First-principles data

| Compound | Symmetry | Case | Functional | Remark | Result |
|---|---|---|---|---|---|
| diamond cubic Si | Fd-3m | N-N pair (N_Si–N_i), charge 0, C2 symmetry, local vibrational mode: the highest of 4, shared by the defect's N and N | RPBE at r²SCAN's lattice | - | harmonic vibrational frequency (64-site supercell, single k-point) 772 cm-1 |
| monoclinic HfO2 | P21/c | vacancy of O next to interstitial H, charge -2, at a 4-fold site of O, C1 symmetry, local vibrational mode: the 2nd highest of 3 | PBEsol at r²SCAN's lattice | - | harmonic wavenumber ν̃ 1196 cm-1 |
| a-SiO2 with 4.1 surface OH sites per nm² | - | band of the bend of OH bonded to Si (mixed with the Si-O stretch of OH bonded to Si; the higher in wavenumber of 2 such; one mode per cell) at the reacting site before the step O-H* + O-HfCl3* → (O)2HfCl2* + HCl (earlier: HfCl4 binds at O-H and loses Cl as HCl), 1.5 nm² surface cell | PBEsol | such values missed their lab check in r2SCAN+rVV10; one small patch, and a learned potential made the glass | band position (harmonic approximation) 928 cm-1 |
| gaseous GaF2 | - | name: gallium difluoride | ωB97X-D3(BJ) | - | harmonic vibrational frequency of mode 1 of 3 (ascending order) 182 cm-1; harmonic vibrational frequency of mode 2 of 3 (ascending order) 645 cm-1; harmonic vibrational frequency of mode 3 of 3 (ascending order) 682 cm-1 |
| gaseous HfOBr | - | name: bromooxohafnium | ωB97X-D3(BJ) | - | harmonic vibrational frequency of mode 1 of 3 (ascending order) 143 cm-1; harmonic vibrational frequency of mode 2 of 3 (ascending order) 263 cm-1; harmonic vibrational frequency of mode 3 of 3 (ascending order) 976 cm-1 |
| amorphous Al2O3 with 7.2 OH per nm² | - | band of the bend of OH bonded to two Al (the 3rd highest in wavenumber of 6 such; one mode per cell), 1.1 nm² cell | PBEsol | such values missed their lab check in r2SCAN+rVV10; one small patch, and a learned potential made the glass | band position (harmonic approximation) 938 cm-1 |
| hydroxylated wurtzite ZnO(10-10), with 3.0 terminal OH, 3.0 bridging OH and 3.0 H2O per nm² | - | band of the Zn-O stretch of OH bonded to Zn (mixed with the torsion of OH bonded to Zn; 4 modes per cell), 1.3 nm² cell | PBEsol | such values missed their lab check in r2SCAN+rVV10 | intensity-weighted band centre (harmonic) 466 cm-1 |
| cubic GaAs | - | C-H pair (C_As–H_i), charge 0, C3v symmetry, local vibrational mode: the 3rd highest of 4, 2-fold degenerate | RPBE at r²SCAN's lattice | - | harmonic vibrational frequency (64-site supercell, single k-point) 556 cm-1 |